DFT results

| formula | symmetry | method | reflectance (450 nm) [%] | reflectance (550 nm) [%] | reflectance (633 nm) [%] | reflectance (650 nm) [%] |
|---|---|---|---|---|---|---|
| Cu<sub>2</sub>AcGeSi | I4mm | r2SCAN meta-GGA | 46 | 46 | 46 | 46 |
| Sc6Ge2PS3 | C2/m | r2SCAN meta-GGA | 36 | 40 | 42 | 42 |